a-InGaZnO4 at a low density of 5.24 g/cm³, Zn atom (bonded to 4 O; 3.83 Å from the defect) at an O vacancy holding one H (charge -1; as H on metal; the missing O was bonded to 1 Ga and 2 Zn; nearest metals Zn at 1.6 Å, Ga at 1.7 Å, Zn at 2.1 Å, Zn at 2.8 Å and Zn at 3.7 Å) by HSE06 on r2SCAN geometries (remark: such values missed their lab check; a learned potential made the glass; it may ionize in a larger cell; metals trap two of the electrons, and in HSE06 such forms are almost never as stable as charge +1) -> ⁶⁷Zn quadrupolar coupling constant C_Q 22.0 MHz
silicon dangling bond with three oxygen back bonds near the interface between SiO2 and the polar surfaces of 4H-SiC, 4.6 Å into the amorphous SiO2 from interface 1, the Si face, (0001), of 4H-SiC against SiO2, total charge 0, reaction: Si-H + NH3 → Si-NH2 + H2 by HSE06 hybrid DFT (remark: one path at one site in one model; an end point may not be fully relaxed; more than one step, with one saddle converged; the path dips below its start; not checked against measurements) -> forward activation energy 1.95 eV
the gas-phase dissociation ICN → CI + N, parent molecule: cyanogen iodide by r2SCAN-D4//ωB97X-D3(BJ) (remark: not checked against measurements) -> bond dissociation energy D_0 8.02 eV
amorphous multicomponent oxide with In, Ga and Zn cations in a mole ratio of 1:3:2, Ga atom (bonded to 4 O; 2.85 Å from the defect) at an O vacancy (charge +2; the missing O was bonded to 3 Ga; nearest metals Ga at 2.3 Å, Ga at 2.6 Å, Ga at 2.8 Å, Ga at 2.8 Å and Zn at 2.9 Å) by LAK on r2SCAN geometries (remark: such values missed their lab check; a learned potential made the glass) -> ⁷¹Ga quadrupolar coupling constant C_Q -17.8 MHz
interstitial C at the asymmetric 35.4° grain boundary (1 -4 1)/(-11 -4 5) (Σ27) in bcc W, site ranked 41 of 77 from the most stable by a learned potential, 0.78 solute atoms per nm² by r2SCAN meta-GGA (remark: not checked against measurements) -> binding energy relative to the solute's most stable bulk W site, negative when bound -0.96 eV
MgO (100) surface, no adsorbates, reaction Mg* + ZrCl4(g) → [1 Zr in Mg's place, with 2 Cl adsorbed]* + MgCl2(g) at a top Mg atom (originally bonded to 5 O), simulation cell with a 1.41 nm² cross-section parallel to the surface by HSE06-D3(BJ)//r2SCAN+rVV10 (remark: not checked against measurements) -> energy change of the conversion reaction -1.39 eV
amorphous In-Zn-O with In:Zn = 2:1, O atom (bonded to 3 In and 1 Zn at 1.94 to 2.42 Å), defect-free quenched configuration #1 by HSE06 on r2SCAN geometries (remark: such values missed their lab check; a learned potential made the glass) -> nuclear quadrupole coupling constant C_Q of ¹⁷O -3.09 MHz
amorphous multicomponent oxide with In, Ga and Zn cations in a mole ratio of 1:2:1, O atom (bonded to 2 In, 1 Ga and 1 Zn at 1.93 to 2.27 Å), defect-free quenched configuration #2 by HSE06 on r2SCAN geometries (remark: such values missed their lab check; a learned potential made the glass) -> nuclear quadrupole coupling constant C_Q of ¹⁷O -2.00 MHz
amorphous multicomponent oxide with In, Ga and Zn cations in a mole ratio of 1:1:4, Zn atom (bonded to 5 O; to 4 O without the defect; 2.50 Å from the defect) at an O vacancy holding two H (charge +2; as one H on metal and a hydroxyl; the missing O was bonded to 4 Zn; nearest metals Zn at 2.0 Å, Zn at 2.3 Å, Zn at 2.3 Å, Zn at 2.3 Å and Zn at 3.5 Å) by LAK on r2SCAN geometries (remark: such values missed their lab check; a learned potential made the glass) -> ⁶⁷Zn quadrupolar coupling constant C_Q -13.7 MHz
interstitial H near the interface of amorphous SiO2 on amorphous InGaZnO4 (model 2), 0.2 Å into the amorphous InGaZnO4 from interface 1, bonded to 1 O at charge +1, bonded to 1 In + 1 Zn at charge -1, Fermi level at the VBM of amorphous InGaZnO4, against H2 molecules by HSE06 hybrid DFT (remark: one site in one model; includes a wider rearrangement of the stack; not checked against measurements) -> E_f (q = +1) -3.30 eV
gaseous HfCl3(NC4H8)⁻, doublet, anion of: trichloro(pyrrolidino)hafnium by ωB97X-D3(BJ) -> Hirshfeld spin population on the pyrrolidino ligand 0.07
electron-impact dissociative attachment of GeH(GeH3) gas forming Ge(GeH3) and H⁻ by PBE0-D3(BJ)//ωB97X-D3(BJ) (remark: not checked against measurements) -> thermochemical threshold at 0 K 2.20 eV